Simulation summary

* NiAl (CsCl structure) Σ3 (112)[1-10] STGB containing Ta substituted for Ni, 1.24 solute atoms per nm²: DFT (r2SCAN) minimum Ta-Al internuclear distance 2.54 Å, minimum Ta-Ni internuclear distance 2.73 Å, Ta solute Bader net charge -1.04 e, additional expansion perpendicular to the boundary plane vs. the clean boundary 0.08 Å